First-principles data

Compound  Symmetry  Method  Result
Y2MgIn  P4/mmm  r²SCAN  number of electrons in occupied 4d states per Y atom 2.3; barycentre of the filled part of the Y 4d band referenced to the Fermi energy -1.43 eV; number of electrons in occupied 5s states per In atom 1.2; barycentre of the filled part of the In 5s band referenced to the Fermi energy -5.76 eV; number of electrons in occupied 5p states per In atom 2.6; barycentre of the filled part of the In 5p band referenced to the Fermi energy -1.91 eV
niobium tetrafluoride  I4/mmm  r2SCAN+rVV10  number of electrons in occupied 4d states per Nb atom 2.5; band center ε_4d − E_VBM of occupied Nb states -5.36 eV; number of electrons in occupied 2p states per F atom 5.5; band center ε_2p − E_VBM of occupied F states -6.51 eV
ScTl2SbTe4  P2/m  r2SCAN+rVV10  number of electrons in occupied 6s states per Tl atom 1.9; band center ε_6s − E_VBM of occupied Tl states -5.58 eV; number of electrons in occupied 6p states per Tl atom 1.1; number of electrons in occupied 3d states per Sc atom 1.6; band center ε_3d − E_VBM of occupied Sc states -2.60 eV; number of electrons in occupied 5s states per Sb atom 1.9
MgAg4Au  C2/m  r²SCAN  number of electrons in occupied 4d states per Ag atom 9.9; barycentre of the filled part of the Ag 4d band referenced to the Fermi energy -4.97 eV; number of electrons in occupied 5d states per Au atom 9.8; barycentre of the filled part of the Au 5d band referenced to the Fermi energy -4.55 eV
NH4C2HO4  P21/c  r2SCAN+rVV10  number of electrons in occupied 2p states per N atom 4.2; band center ε_2p − E_VBM of occupied N states -6.86 eV
C3H10CaCl2N2O4  P-1  r2SCAN+rVV10  number of electrons in occupied 2p states per C atom 2.2; band center ε_2p − E_VBM of occupied C states -4.95 eV; number of electrons in occupied 2p states per O atom 4.9; band center ε_2p − E_VBM of occupied O states -3.11 eV; number of electrons in occupied 2p states per N atom 4.1; band center ε_2p − E_VBM of occupied N states -4.80 eV
Ti4AuC2Bi  P-6m2  r²SCAN  number of electrons in occupied 6s states per Bi atom 1.7; barycentre of the filled part of the Bi 6s band referenced to the Fermi energy -12.07 eV; number of electrons in occupied 6p states per Bi atom 3.5
Zn6ZrSc  P-6m2  r²SCAN  number of electrons in occupied 3d states per Sc atom 2.4; barycentre of the filled part of the Sc 3d band referenced to the Fermi energy -1.66 eV; number of electrons in occupied 4d states per Zr atom 4.0; barycentre of the filled part of the Zr 4d band referenced to the Fermi energy -1.84 eV; number of electrons in occupied 3d states per Zn atom 10; barycentre of the filled part of the Zn 3d band referenced to the Fermi energy -7.46 eV